Simulation summary

[r²SCAN+rVV10] W (110), bare, dimethylbis(methylcyclopentadienyl)hafnium adsorbed on a full inhibitor layer of butanethiol (bound by BuSH → C4H9S* + ½ H2; 6.1 per nm²), 1.48 nm² cell: smallest adsorbate–inhibitor H–H separation = 2.26 Å, Δz of the precursor's Hf from the undisturbed layer's top heavy atom, positive above it = 4.1 Å, net Bader charge on the adsorbed molecule = 0.00 e
[r²SCAN+rVV10] bare Cu(110), bis(ethylcyclopentadienyl)ruthenium adsorbed on a full inhibitor layer of (dimethylamino)trimethylsilane (bound by SiMe3(NMe2) → SiC5H14N* + ½ H2; 1.9 per nm²), 1.08 nm² cell: smallest adsorbate–inhibitor H–H separation = 2.04 Å, Δz of the precursor's Ru from the undisturbed layer's top heavy atom, positive above it = 1.2 Å, net Bader charge on the adsorbed molecule = 0.00 e
[r²SCAN+rVV10] TiN(111), with a full layer of O in the places of the next N, and H on one O in three, tetrakis(dimethylamido)hafnium adsorbed on a full inhibitor layer of 3-hexyne (bound by hexyne + H* → C6H11*; 3.1 per nm²), less one molecule per cell,, 1.62 nm² cell: smallest adsorbate–inhibitor H–H separation = 2.15 Å, Δz of the precursor's Hf from the undisturbed layer's top heavy atom, positive above it = 3.0 Å, net Bader charge on the adsorbed molecule = 0.02 e
[r²SCAN+rVV10] Ru (0001), bare, tricarbonyl(trimethylenemethane)ruthenium adsorbed on a full inhibitor layer of diethyl disulfide (bound by Et2S2 → 2 C2H5S*; 2.5 per nm²), 1.57 nm² cell: smallest adsorbate–inhibitor H–H separation = 2.30 Å, Δz of the precursor's Ru from the undisturbed layer's top heavy atom, positive above it = 3.9 Å, net Bader charge on the adsorbed molecule = -0.01 e
[r²SCAN+rVV10] clean CoSi2(111) whose top three atomic planes are Si, Co and Si, in that order, tetrakis(dimethylamido)hafnium adsorbed on a full inhibitor layer of aniline (bound by aniline → C6H6N* + H*; 3.6 per nm²), less one molecule per cell,, 1.10 nm² cell: smallest adsorbate–inhibitor H–H separation = 1.85 Å, Δz of the precursor's Hf from the undisturbed layer's top heavy atom, positive above it = 1.4 Å, net Bader charge on the adsorbed molecule = -0.01 e
[r²SCAN+rVV10] OH-terminated amorphous SiO2 (4.1 OH nm⁻²), bis(ethylcyclopentadienyl)ruthenium adsorbed on a full inhibitor layer of (tert-butyl)(dimethylamino)dimethylsilane (bound by SiMe2(tBu)(NMe2) + H* → SiC6H15* + C2H7N; 2.1 per nm²), less one molecule per cell,, 1.45 nm² cell (remark: one patch of a glass that a learned potential made; the slab has a lower form): smallest adsorbate–inhibitor H–H separation = 1.91 Å, Δz of the precursor's Ru from the undisturbed layer's top heavy atom, positive above it = -0.9 Å, net Bader charge on the adsorbed molecule = 0.01 e
[r²SCAN+rVV10] OH-terminated amorphous HfO2 (6.7 OH nm⁻²), tetrakis(dimethylamido)hafnium adsorbed on a full inhibitor layer of 1-hexyne (bound by BuCCH + OH* → C6H9* + H2O; 5.0 per nm²), less one molecule per cell,, 1.19 nm² cell (remark: one patch of a glass that a learned potential made): smallest adsorbate–inhibitor H–H separation = 2.10 Å, Δz of the precursor's Hf from the undisturbed layer's top heavy atom, positive above it = 0.5 Å, net Bader charge on the adsorbed molecule = 0.01 e